Relaxed structures from a DFT study of these cases:
- a 2-atom Ta cluster on Mo(110), with half a layer of O in threefold hollows (2×1)
- a single Ta adatom on Mo(110), with half a layer of O in threefold hollows (2×1)
- a 3-atom Ta cluster on Mo(110), with half a layer of O in threefold hollows (2×1)

They can include metastable forms and reference structures, such as a clean host or a free molecule. Learned potentials proposed many of the starting structures, and made any amorphous part.

A slab (Mo64O8Ta), relaxed in r2SCAN+rVV10 with the first 32 atoms held:
73
Lattice="10.8912 0 0 -3.6304 10.2683 0 0 0 26.3" pbc="T T F"
Mo 0.908 1.284 2
Mo 3.63 1.284 2
Mo 6.353 1.284 2
Mo 9.076 1.284 2
Mo 0 3.851 2
Mo 2.723 3.851 2
Mo 5.446 3.851 2
Mo 8.168 3.851 2
Mo -0.908 6.418 2
Mo 1.815 6.418 2
Mo 4.538 6.418 2
Mo 7.261 6.418 2
Mo -1.815 8.985 2
Mo 0.908 8.985 2
Mo 3.63 8.985 2
Mo 6.353 8.985 2
Mo 0 0 4.223
Mo 2.723 0 4.223
Mo 5.446 0 4.223
Mo 8.168 0 4.223
Mo -0.908 2.567 4.223
Mo 1.815 2.567 4.223
Mo 4.538 2.567 4.223
Mo 7.261 2.567 4.223
Mo -1.815 5.134 4.223
Mo 0.908 5.134 4.223
Mo 3.63 5.134 4.223
Mo 6.353 5.134 4.223
Mo -2.723 7.701 4.223
Mo 0 7.701 4.223
Mo 2.723 7.701 4.223
Mo 5.446 7.701 4.223
Mo 3.605 1.272 6.397
Mo 9.045 1.287 6.431
Mo 2.71 3.86 6.419
Mo 8.181 3.885 6.393
Mo 1.813 6.418 6.446
Mo 7.234 6.44 6.433
Mo 0.891 8.975 6.426
Mo 0.898 1.287 6.479
Mo 6.337 1.264 6.473
Mo 0.016 3.849 6.481
Mo 5.463 3.878 6.454
Mo -0.901 6.426 6.484
Mo 4.531 6.419 6.495
Mo -1.826 8.983 6.486
Mo 3.612 8.996 6.517
Mo 6.314 9.009 6.456
Mo 4.41 2.557 8.542
Mo 7.384 2.696 8.528
Mo 10.719 0.095 8.641
Mo 9.951 2.596 8.647
Mo 9.009 5.255 8.577
Mo 2.616 7.753 8.633
Mo 8.069 7.767 8.634
Mo 5.314 0.077 8.666
Mo 1.817 2.506 8.694
Mo 0.961 5.081 8.703
Mo 3.597 5.122 8.667
Mo 6.36 5.101 8.705
Mo 0.034 7.654 8.7
Mo 5.466 7.668 8.717
Mo -0.904 10.197 8.681
Mo 4.463 10.253 8.835
O 1.304 0.866 9.801
O 0.416 3.477 9.84
O -0.473 6.027 9.804
O 4.967 6.043 9.839
O 4.035 8.543 9.835
O -1.434 8.584 9.815
O 6.968 3.85 10.326
O 6.44 0.42 10.381
Ta 5.943 2.241 10.592

A slab (Mo64O8Ta), relaxed in r2SCAN+rVV10 with the first 32 atoms held:
73
Lattice="10.8912 0 0 -3.6304 10.2683 0 0 0 26.3" pbc="T T F"
Mo 0.908 1.284 2
Mo 3.63 1.284 2
Mo 6.353 1.284 2
Mo 9.076 1.284 2
Mo 0 3.851 2
Mo 2.723 3.851 2
Mo 5.446 3.851 2
Mo 8.168 3.851 2
Mo -0.908 6.418 2
Mo 1.815 6.418 2
Mo 4.538 6.418 2
Mo 7.261 6.418 2
Mo -1.815 8.985 2
Mo 0.908 8.985 2
Mo 3.63 8.985 2
Mo 6.353 8.985 2
Mo 0 0 4.223
Mo 2.723 0 4.223
Mo 5.446 0 4.223
Mo 8.168 0 4.223
Mo -0.908 2.567 4.223
Mo 1.815 2.567 4.223
Mo 4.538 2.567 4.223
Mo 7.261 2.567 4.223
Mo -1.815 5.134 4.223
Mo 0.908 5.134 4.223
Mo 3.63 5.134 4.223
Mo 6.353 5.134 4.223
Mo -2.723 7.701 4.223
Mo 0 7.701 4.223
Mo 2.723 7.701 4.223
Mo 5.446 7.701 4.223
Mo 3.602 1.3 6.439
Mo 9.065 1.302 6.43
Mo 2.686 3.843 6.422
Mo 1.791 6.395 6.404
Mo 7.24 6.434 6.428
Mo 0.86 9.008 6.423
Mo 3.687 9.052 6.392
Mo 0.899 1.281 6.49
Mo 6.342 1.299 6.49
Mo -0.006 3.832 6.473
Mo 5.437 3.867 6.489
Mo 8.152 3.862 6.455
Mo -0.898 6.409 6.511
Mo 4.565 6.447 6.465
Mo -1.814 8.977 6.505
Mo 6.363 8.992 6.46
Mo 2.65 7.938 8.388
Mo 8.925 5.171 8.542
Mo 5.347 0.142 8.641
Mo 10.763 0.062 8.647
Mo 4.432 2.641 8.648
Mo 9.88 2.63 8.65
Mo 3.475 5.155 8.58
Mo 1.804 2.539 8.703
Mo 7.28 2.51 8.708
Mo 0.069 7.646 8.723
Mo 5.448 7.642 8.714
Mo 8.161 7.693 8.693
Mo -0.887 10.243 8.7
Mo 4.555 10.201 8.709
Mo 6.326 5.115 8.75
Mo 0.961 5.153 8.832
O 1.31 0.908 9.817
O 6.788 0.892 9.847
O 5.851 3.453 9.828
O -1.345 8.61 9.844
O 0.306 3.514 9.855
O 4.854 6.012 10.014
O 4.015 8.463 10.001
O 1.022 6.387 10.547
Ta 2.884 6.753 10.539

A slab (Mo64O8Ta), relaxed in RPBE with the first 32 atoms held:
73
Lattice="10.8912 0 0 -3.6304 10.2683 0 0 0 26.3" pbc="T T F"
Mo 0.908 1.284 2
Mo 3.63 1.284 2
Mo 6.353 1.284 2
Mo 9.076 1.284 2
Mo 0 3.851 2
Mo 2.723 3.851 2
Mo 5.446 3.851 2
Mo 8.168 3.851 2
Mo -0.908 6.418 2
Mo 1.815 6.418 2
Mo 4.538 6.418 2
Mo 7.261 6.418 2
Mo -1.815 8.985 2
Mo 0.908 8.985 2
Mo 3.63 8.985 2
Mo 6.353 8.985 2
Mo 0 0 4.223
Mo 2.723 0 4.223
Mo 5.446 0 4.223
Mo 8.168 0 4.223
Mo -0.908 2.567 4.223
Mo 1.815 2.567 4.223
Mo 4.538 2.567 4.223
Mo 7.261 2.567 4.223
Mo -1.815 5.134 4.223
Mo 0.908 5.134 4.223
Mo 3.63 5.134 4.223
Mo 6.353 5.134 4.223
Mo -2.723 7.701 4.223
Mo 0 7.701 4.223
Mo 2.723 7.701 4.223
Mo 5.446 7.701 4.223
Mo 3.607 1.27 6.436
Mo 8.176 3.88 6.437
Mo 0.898 1.286 6.525
Mo 6.337 1.264 6.518
Mo 9.042 1.288 6.472
Mo 0.015 3.848 6.525
Mo 2.709 3.861 6.457
Mo 5.463 3.876 6.494
Mo -0.902 6.423 6.527
Mo 1.811 6.418 6.487
Mo 4.534 6.415 6.543
Mo 7.234 6.438 6.477
Mo -1.826 8.981 6.529
Mo 0.889 8.975 6.467
Mo 6.311 9.008 6.496
Mo 3.61 8.993 6.563
Mo 4.409 2.561 8.611
Mo 7.376 2.683 8.617
Mo 10.715 0.093 8.72
Mo 9.943 2.613 8.719
Mo 3.592 5.125 8.741
Mo 9.011 5.253 8.655
Mo 2.617 7.759 8.708
Mo 8.064 7.782 8.707
Mo 5.314 0.082 8.757
Mo 1.812 2.509 8.771
Mo 0.955 5.085 8.78
Mo 6.354 5.096 8.792
Mo 0.025 7.658 8.776
Mo 5.455 7.667 8.795
Mo -0.911 10.203 8.76
Mo 4.47 10.267 8.926
O 1.302 0.867 9.916
O -0.47 6.029 9.918
O -1.427 8.584 9.929
O 0.422 3.476 9.954
O 4.967 6.039 9.956
O 4.043 8.558 9.953
O 6.984 3.836 10.455
O 6.331 0.397 10.569
Ta 5.902 2.246 10.722

A slab (Mo64O8Ta), relaxed in PBEsol with the first 32 atoms held:
73
Lattice="10.8912 0 0 -3.6304 10.2683 0 0 0 26.3" pbc="T T F"
Mo 0.908 1.284 2
Mo 3.63 1.284 2
Mo 6.353 1.284 2
Mo 9.076 1.284 2
Mo 0 3.851 2
Mo 2.723 3.851 2
Mo 5.446 3.851 2
Mo 8.168 3.851 2
Mo -0.908 6.418 2
Mo 1.815 6.418 2
Mo 4.538 6.418 2
Mo 7.261 6.418 2
Mo -1.815 8.985 2
Mo 0.908 8.985 2
Mo 3.63 8.985 2
Mo 6.353 8.985 2
Mo 0 0 4.223
Mo 2.723 0 4.223
Mo 5.446 0 4.223
Mo 8.168 0 4.223
Mo -0.908 2.567 4.223
Mo 1.815 2.567 4.223
Mo 4.538 2.567 4.223
Mo 7.261 2.567 4.223
Mo -1.815 5.134 4.223
Mo 0.908 5.134 4.223
Mo 3.63 5.134 4.223
Mo 6.353 5.134 4.223
Mo -2.723 7.701 4.223
Mo 0 7.701 4.223
Mo 2.723 7.701 4.223
Mo 5.446 7.701 4.223
Mo 3.604 1.272 6.379
Mo 9.041 1.286 6.412
Mo 2.71 3.861 6.399
Mo 5.462 3.877 6.434
Mo 8.182 3.889 6.369
Mo 1.811 6.419 6.424
Mo 7.233 6.441 6.416
Mo 0.888 8.975 6.405
Mo 6.311 9.011 6.435
Mo 0.896 1.287 6.457
Mo 6.336 1.264 6.453
Mo 0.014 3.852 6.457
Mo -0.904 6.429 6.459
Mo 4.529 6.419 6.471
Mo -1.83 8.985 6.46
Mo 3.611 8.996 6.495
Mo 4.409 2.552 8.508
Mo 7.384 2.704 8.485
Mo 9.016 5.26 8.54
Mo 5.314 0.075 8.623
Mo 10.724 0.101 8.601
Mo 1.807 2.511 8.649
Mo 9.948 2.614 8.597
Mo 3.596 5.128 8.621
Mo 2.618 7.758 8.59
Mo 8.069 7.787 8.59
Mo -0.918 10.205 8.64
Mo 0.951 5.089 8.655
Mo 6.348 5.102 8.66
Mo 0.018 7.66 8.651
Mo 5.452 7.674 8.667
Mo 4.449 10.252 8.792
O 1.306 0.871 9.76
O 0.426 3.48 9.791
O -0.466 6.031 9.76
O 4.971 6.046 9.788
O 4.038 8.542 9.792
O -1.422 8.586 9.773
O 6.469 0.408 10.315
O 6.949 3.846 10.263
Ta 5.948 2.223 10.541

A slab (Mo64O8Ta2), relaxed in r2SCAN+rVV10 with the first 32 atoms held:
74
Lattice="10.8912 0 0 -3.6304 10.2683 0 0 0 26.3" pbc="T T F"
Mo 0.908 1.284 2
Mo 3.63 1.284 2
Mo 6.353 1.284 2
Mo 9.076 1.284 2
Mo 0 3.851 2
Mo 2.723 3.851 2
Mo 5.446 3.851 2
Mo 8.168 3.851 2
Mo -0.908 6.418 2
Mo 1.815 6.418 2
Mo 4.538 6.418 2
Mo 7.261 6.418 2
Mo -1.815 8.985 2
Mo 0.908 8.985 2
Mo 3.63 8.985 2
Mo 6.353 8.985 2
Mo 0 0 4.223
Mo 2.723 0 4.223
Mo 5.446 0 4.223
Mo 8.168 0 4.223
Mo -0.908 2.567 4.223
Mo 1.815 2.567 4.223
Mo 4.538 2.567 4.223
Mo 7.261 2.567 4.223
Mo -1.815 5.134 4.223
Mo 0.908 5.134 4.223
Mo 3.63 5.134 4.223
Mo 6.353 5.134 4.223
Mo -2.723 7.701 4.223
Mo 0 7.701 4.223
Mo 2.723 7.701 4.223
Mo 5.446 7.701 4.223
Mo 9.07 1.301 6.444
Mo 2.708 3.86 6.442
Mo -0.944 6.396 6.415
Mo 1.789 6.393 6.363
Mo 7.233 6.438 6.438
Mo 0.891 9.013 6.411
Mo 6.355 8.99 6.434
Mo 0.911 1.287 6.494
Mo 3.638 1.299 6.464
Mo 6.377 1.311 6.473
Mo 0.008 3.837 6.469
Mo 5.436 3.872 6.507
Mo 8.15 3.865 6.451
Mo 4.534 6.428 6.492
Mo -1.823 8.995 6.462
Mo 3.653 9.027 6.46
Mo 8.941 5.16 8.517
Mo -0.053 7.554 8.486
Mo 10.857 0.073 8.619
Mo 9.893 2.647 8.645
Mo 4.44 2.662 8.649
Mo 2.583 7.722 8.557
Mo 1.863 2.545 8.716
Mo 7.279 2.503 8.699
Mo 0.928 5.126 8.663
Mo 3.52 5.285 8.657
Mo -2.693 7.786 8.675
Mo 5.588 7.755 8.689
Mo 4.573 10.216 8.708
Mo -0.863 10.255 8.712
Mo 5.398 0.013 8.751
Mo 6.375 5.139 8.768
O 1.346 0.922 9.832
O 5.863 3.484 9.819
O 0.343 3.58 9.808
O 6.868 0.93 9.875
O -1.098 8.56 10.047
O 4.938 6.084 10.094
O 5.031 8.922 10.436
Ta 0.888 8.595 10.621
Ta 3.742 7.588 10.788
O 2.261 8.118 11.902

A slab (Mo64O8Ta2), relaxed in RPBE with the first 32 atoms held:
74
Lattice="10.8912 0 0 -3.6304 10.2683 0 0 0 26.3" pbc="T T F"
Mo 0.908 1.284 2
Mo 3.63 1.284 2
Mo 6.353 1.284 2
Mo 9.076 1.284 2
Mo 0 3.851 2
Mo 2.723 3.851 2
Mo 5.446 3.851 2
Mo 8.168 3.851 2
Mo -0.908 6.418 2
Mo 1.815 6.418 2
Mo 4.538 6.418 2
Mo 7.261 6.418 2
Mo -1.815 8.985 2
Mo 0.908 8.985 2
Mo 3.63 8.985 2
Mo 6.353 8.985 2
Mo 0 0 4.223
Mo 2.723 0 4.223
Mo 5.446 0 4.223
Mo 8.168 0 4.223
Mo -0.908 2.567 4.223
Mo 1.815 2.567 4.223
Mo 4.538 2.567 4.223
Mo 7.261 2.567 4.223
Mo -1.815 5.134 4.223
Mo 0.908 5.134 4.223
Mo 3.63 5.134 4.223
Mo 6.353 5.134 4.223
Mo -2.723 7.701 4.223
Mo 0 7.701 4.223
Mo 2.723 7.701 4.223
Mo 5.446 7.701 4.223
Mo 1.792 6.402 6.409
Mo 0.913 1.287 6.539
Mo 3.634 1.298 6.512
Mo 6.374 1.305 6.519
Mo 9.069 1.299 6.489
Mo 0.01 3.841 6.517
Mo 2.708 3.861 6.484
Mo 8.148 3.865 6.488
Mo -0.939 6.404 6.454
Mo 4.532 6.424 6.539
Mo 7.227 6.438 6.48
Mo -1.825 8.995 6.506
Mo 0.892 9.016 6.457
Mo 3.649 9.021 6.506
Mo 6.351 8.989 6.476
Mo 5.436 3.869 6.556
Mo 8.936 5.169 8.584
Mo -0.05 7.568 8.565
Mo 10.857 0.08 8.692
Mo 4.438 2.663 8.728
Mo 9.891 2.658 8.724
Mo 0.919 5.133 8.743
Mo 3.52 5.284 8.737
Mo 2.593 7.725 8.655
Mo -2.696 7.786 8.748
Mo 5.399 0.017 8.836
Mo 1.855 2.55 8.798
Mo 7.273 2.503 8.778
Mo 5.579 7.754 8.77
Mo 4.568 10.213 8.789
Mo -0.868 10.252 8.802
Mo 6.367 5.134 8.851
O 5.869 3.479 9.939
O 0.344 3.592 9.93
O 1.351 0.924 9.951
O 6.884 0.931 9.995
O 4.946 6.065 10.235
O -1.101 8.537 10.178
O 5.082 8.928 10.572
Ta 0.892 8.596 10.75
Ta 3.77 7.593 10.923
O 2.27 8.121 12.057

A slab (Mo64O8Ta2), relaxed in PBEsol with the first 32 atoms held:
74
Lattice="10.8912 0 0 -3.6304 10.2683 0 0 0 26.3" pbc="T T F"
Mo 0.908 1.284 2
Mo 3.63 1.284 2
Mo 6.353 1.284 2
Mo 9.076 1.284 2
Mo 0 3.851 2
Mo 2.723 3.851 2
Mo 5.446 3.851 2
Mo 8.168 3.851 2
Mo -0.908 6.418 2
Mo 1.815 6.418 2
Mo 4.538 6.418 2
Mo 7.261 6.418 2
Mo -1.815 8.985 2
Mo 0.908 8.985 2
Mo 3.63 8.985 2
Mo 6.353 8.985 2
Mo 0 0 4.223
Mo 2.723 0 4.223
Mo 5.446 0 4.223
Mo 8.168 0 4.223
Mo -0.908 2.567 4.223
Mo 1.815 2.567 4.223
Mo 4.538 2.567 4.223
Mo 7.261 2.567 4.223
Mo -1.815 5.134 4.223
Mo 0.908 5.134 4.223
Mo 3.63 5.134 4.223
Mo 6.353 5.134 4.223
Mo -2.723 7.701 4.223
Mo 0 7.701 4.223
Mo 2.723 7.701 4.223
Mo 5.446 7.701 4.223
Mo 1.786 6.391 6.345
Mo 3.637 1.298 6.448
Mo 6.374 1.312 6.449
Mo 9.072 1.302 6.43
Mo 2.709 3.858 6.423
Mo 8.146 3.866 6.429
Mo -0.947 6.396 6.393
Mo 7.229 6.441 6.422
Mo -1.825 8.992 6.444
Mo 0.891 9.017 6.388
Mo 3.655 9.026 6.439
Mo 6.357 8.993 6.413
Mo 0.914 1.289 6.471
Mo 0.006 3.84 6.451
Mo 5.432 3.873 6.487
Mo 4.533 6.428 6.474
Mo -0.055 7.554 8.444
Mo 8.935 5.171 8.473
Mo 2.58 7.72 8.515
Mo -0.027 0.082 8.577
Mo 4.446 2.669 8.613
Mo 9.899 2.664 8.61
Mo 0.915 5.122 8.628
Mo 3.521 5.288 8.62
Mo -2.687 7.797 8.638
Mo 5.41 0.027 8.698
Mo 1.856 2.547 8.671
Mo 7.273 2.513 8.656
Mo 6.356 5.139 8.723
Mo 5.585 7.76 8.65
Mo 4.568 10.218 8.664
Mo -0.863 10.251 8.673
O 1.365 0.919 9.785
O 6.875 0.931 9.825
O 5.873 3.485 9.78
O 0.382 3.557 9.77
O 4.951 6.086 10.036
O -1.089 8.555 9.991
O 5.024 8.921 10.372
Ta 0.904 8.611 10.562
Ta 3.736 7.581 10.738
O 2.271 8.149 11.852

A slab (Mo64O8Ta3), relaxed in r2SCAN+rVV10 with the first 32 atoms held:
75
Lattice="10.8912 0 0 -3.6304 10.2683 0 0 0 26.3" pbc="T T F"
Mo 0.908 1.284 2
Mo 3.63 1.284 2
Mo 6.353 1.284 2
Mo 9.076 1.284 2
Mo 0 3.851 2
Mo 2.723 3.851 2
Mo 5.446 3.851 2
Mo 8.168 3.851 2
Mo -0.908 6.418 2
Mo 1.815 6.418 2
Mo 4.538 6.418 2
Mo 7.261 6.418 2
Mo -1.815 8.985 2
Mo 0.908 8.985 2
Mo 3.63 8.985 2
Mo 6.353 8.985 2
Mo 0 0 4.223
Mo 2.723 0 4.223
Mo 5.446 0 4.223
Mo 8.168 0 4.223
Mo -0.908 2.567 4.223
Mo 1.815 2.567 4.223
Mo 4.538 2.567 4.223
Mo 7.261 2.567 4.223
Mo -1.815 5.134 4.223
Mo 0.908 5.134 4.223
Mo 3.63 5.134 4.223
Mo 6.353 5.134 4.223
Mo -2.723 7.701 4.223
Mo 0 7.701 4.223
Mo 2.723 7.701 4.223
Mo 5.446 7.701 4.223
Mo 9.061 1.298 6.449
Mo 2.692 3.841 6.41
Mo -0.935 6.406 6.425
Mo 1.799 6.41 6.369
Mo 4.547 6.438 6.444
Mo 7.257 6.446 6.416
Mo 0.907 8.995 6.428
Mo 0.905 1.277 6.496
Mo 3.647 1.285 6.468
Mo 6.368 1.317 6.484
Mo 0.001 3.84 6.458
Mo 5.426 3.847 6.47
Mo 8.152 3.866 6.456
Mo -1.823 8.991 6.47
Mo 3.637 9.013 6.477
Mo 6.352 8.98 6.46
Mo 9.012 5.172 8.547
Mo 0.004 7.578 8.502
Mo 10.854 0.072 8.624
Mo 9.878 2.642 8.643
Mo 3.497 5.155 8.571
Mo 6.383 5.243 8.628
Mo 5.43 0.009 8.744
Mo 1.852 2.524 8.696
Mo 7.276 2.529 8.742
Mo 4.445 2.727 8.673
Mo 0.858 5.109 8.651
Mo 2.653 7.638 8.667
Mo 5.499 7.745 8.705
Mo -2.645 7.765 8.675
Mo 4.573 10.235 8.698
Mo -0.865 10.265 8.702
O 1.357 0.905 9.841
O 0.352 3.534 9.81
O 6.891 0.929 9.901
O -1.097 8.562 10.038
O 5.976 3.507 10.094
O 5.203 9.053 10.44
Ta 0.86 8.787 10.642
Ta 4.86 5.002 10.717
Ta 3.749 8.001 11.065
O 4.388 6.436 11.928
O 2.252 8.762 11.977

A slab (Mo64O8Ta3), relaxed in r2SCAN+rVV10 with the first 32 atoms held:
75
Lattice="10.8912 0 0 -3.6304 10.2683 0 0 0 26.3" pbc="T T F"
Mo 0.908 1.284 2
Mo 3.63 1.284 2
Mo 6.353 1.284 2
Mo 9.076 1.284 2
Mo 0 3.851 2
Mo 2.723 3.851 2
Mo 5.446 3.851 2
Mo 8.168 3.851 2
Mo -0.908 6.418 2
Mo 1.815 6.418 2
Mo 4.538 6.418 2
Mo 7.261 6.418 2
Mo -1.815 8.985 2
Mo 0.908 8.985 2
Mo 3.63 8.985 2
Mo 6.353 8.985 2
Mo 0 0 4.223
Mo 2.723 0 4.223
Mo 5.446 0 4.223
Mo 8.168 0 4.223
Mo -0.908 2.567 4.223
Mo 1.815 2.567 4.223
Mo 4.538 2.567 4.223
Mo 7.261 2.567 4.223
Mo -1.815 5.134 4.223
Mo 0.908 5.134 4.223
Mo 3.63 5.134 4.223
Mo 6.353 5.134 4.223
Mo -2.723 7.701 4.223
Mo 0 7.701 4.223
Mo 2.723 7.701 4.223
Mo 5.446 7.701 4.223
Mo 3.648 1.317 6.443
Mo 9.062 1.304 6.424
Mo 8.158 3.858 6.447
Mo -0.927 6.401 6.437
Mo 1.775 6.405 6.392
Mo 7.239 6.408 6.42
Mo -1.809 8.998 6.428
Mo 0.894 9.007 6.425
Mo 6.345 8.985 6.416
Mo 0.916 1.292 6.476
Mo 6.374 1.298 6.479
Mo 0.001 3.842 6.471
Mo 2.698 3.854 6.452
Mo 5.438 3.863 6.502
Mo 4.523 6.416 6.481
Mo 3.648 9.014 6.469
Mo 2.825 0.027 8.616
Mo 10.827 0.078 8.556
Mo 9.915 2.633 8.637
Mo 4.448 2.667 8.65
Mo 8.958 5.17 8.559
Mo 3.52 5.259 8.647
Mo 2.537 7.711 8.593
Mo 8.154 7.711 8.602
Mo 1.858 2.534 8.707
Mo 7.289 2.5 8.69
Mo 0.911 5.132 8.684
Mo 6.378 5.112 8.726
Mo -0.101 7.622 8.663
Mo 5.55 7.737 8.659
Mo 4.589 10.204 8.711
Mo 5.429 0.005 8.768
O 0.382 3.542 9.817
O 5.881 3.459 9.818
O 6.903 0.933 9.882
O 1.316 0.731 10.049
O 4.981 6.014 10.068
O 5.034 8.891 10.431
Ta -1.882 9.18 10.658
Ta 3.836 7.49 10.797
Ta 0.991 8.587 10.888
O 2.429 7.936 11.999
O -0.555 8.875 11.99

A slab (Mo64O8Ta3), relaxed in RPBE with the first 32 atoms held:
75
Lattice="10.8912 0 0 -3.6304 10.2683 0 0 0 26.3" pbc="T T F"
Mo 0.908 1.284 2
Mo 3.63 1.284 2
Mo 6.353 1.284 2
Mo 9.076 1.284 2
Mo 0 3.851 2
Mo 2.723 3.851 2
Mo 5.446 3.851 2
Mo 8.168 3.851 2
Mo -0.908 6.418 2
Mo 1.815 6.418 2
Mo 4.538 6.418 2
Mo 7.261 6.418 2
Mo -1.815 8.985 2
Mo 0.908 8.985 2
Mo 3.63 8.985 2
Mo 6.353 8.985 2
Mo 0 0 4.223
Mo 2.723 0 4.223
Mo 5.446 0 4.223
Mo 8.168 0 4.223
Mo -0.908 2.567 4.223
Mo 1.815 2.567 4.223
Mo 4.538 2.567 4.223
Mo 7.261 2.567 4.223
Mo -1.815 5.134 4.223
Mo 0.908 5.134 4.223
Mo 3.63 5.134 4.223
Mo 6.353 5.134 4.223
Mo -2.723 7.701 4.223
Mo 0 7.701 4.223
Mo 2.723 7.701 4.223
Mo 5.446 7.701 4.223
Mo 1.8 6.418 6.412
Mo 0.908 1.275 6.54
Mo 3.644 1.284 6.514
Mo 6.367 1.311 6.53
Mo 9.058 1.296 6.495
Mo 0.003 3.84 6.502
Mo 2.694 3.844 6.45
Mo 5.43 3.844 6.511
Mo 8.15 3.864 6.494
Mo -0.931 6.41 6.463
Mo 4.543 6.438 6.485
Mo 7.251 6.447 6.456
Mo -1.825 8.991 6.508
Mo 0.908 8.994 6.478
Mo 3.635 9.008 6.53
Mo 6.348 8.979 6.499
Mo 3.498 5.149 8.643
Mo 9.003 5.177 8.61
Mo 0.006 7.585 8.58
Mo 10.856 0.072 8.697
Mo 4.44 2.721 8.748
Mo 9.872 2.651 8.719
Mo 0.857 5.109 8.726
Mo 6.372 5.236 8.7
Mo -2.655 7.767 8.74
Mo 5.429 0.011 8.828
Mo 1.846 2.523 8.777
Mo 7.271 2.538 8.825
Mo 2.658 7.638 8.777
Mo 5.491 7.737 8.8
Mo 4.573 10.233 8.786
Mo -0.867 10.251 8.792
O 0.353 3.542 9.925
O 1.362 0.902 9.955
O 6.904 0.937 10.017
O 6.009 3.528 10.245
O -1.096 8.526 10.172
O 5.241 9.059 10.583
Ta 4.849 5.002 10.837
Ta 0.864 8.787 10.772
Ta 3.766 8.016 11.218
O 4.38 6.425 12.096
O 2.254 8.793 12.142

A slab (Mo64O8Ta3), relaxed in PBEsol with the first 32 atoms held:
75
Lattice="10.8912 0 0 -3.6304 10.2683 0 0 0 26.3" pbc="T T F"
Mo 0.908 1.284 2
Mo 3.63 1.284 2
Mo 6.353 1.284 2
Mo 9.076 1.284 2
Mo 0 3.851 2
Mo 2.723 3.851 2
Mo 5.446 3.851 2
Mo 8.168 3.851 2
Mo -0.908 6.418 2
Mo 1.815 6.418 2
Mo 4.538 6.418 2
Mo 7.261 6.418 2
Mo -1.815 8.985 2
Mo 0.908 8.985 2
Mo 3.63 8.985 2
Mo 6.353 8.985 2
Mo 0 0 4.223
Mo 2.723 0 4.223
Mo 5.446 0 4.223
Mo 8.168 0 4.223
Mo -0.908 2.567 4.223
Mo 1.815 2.567 4.223
Mo 4.538 2.567 4.223
Mo 7.261 2.567 4.223
Mo -1.815 5.134 4.223
Mo 0.908 5.134 4.223
Mo 3.63 5.134 4.223
Mo 6.353 5.134 4.223
Mo -2.723 7.701 4.223
Mo 0 7.701 4.223
Mo 2.723 7.701 4.223
Mo 5.446 7.701 4.223
Mo 3.647 1.285 6.448
Mo 9.06 1.3 6.434
Mo 0.001 3.839 6.439
Mo 2.693 3.843 6.393
Mo 5.426 3.847 6.447
Mo 8.149 3.865 6.436
Mo -0.935 6.404 6.399
Mo 1.794 6.408 6.352
Mo 4.547 6.44 6.429
Mo 7.258 6.45 6.395
Mo -1.823 8.993 6.444
Mo 0.904 8.999 6.403
Mo 6.35 8.982 6.436
Mo 0.908 1.278 6.47
Mo 6.367 1.317 6.46
Mo 3.639 9.014 6.455
Mo 3.496 5.165 8.546
Mo 9.008 5.175 8.499
Mo -0.006 7.576 8.457
Mo 10.863 0.077 8.579
Mo 1.848 2.527 8.65
Mo 4.454 2.736 8.63
Mo 9.883 2.657 8.606
Mo 0.852 5.101 8.612
Mo 6.377 5.238 8.584
Mo 2.638 7.637 8.606
Mo -2.651 7.78 8.628
Mo 5.439 0.019 8.692
Mo 7.268 2.535 8.694
Mo 5.509 7.747 8.662
Mo 4.573 10.23 8.66
Mo -0.866 10.254 8.661
O 1.37 0.904 9.787
O 6.896 0.929 9.845
O 0.383 3.514 9.767
O 6.005 3.502 10.041
O -1.093 8.554 9.982
O 5.181 9.028 10.382
Ta 0.872 8.776 10.577
Ta 4.87 4.976 10.676
Ta 3.74 7.946 10.995
O 4.383 6.395 11.889
O 2.26 8.723 11.918
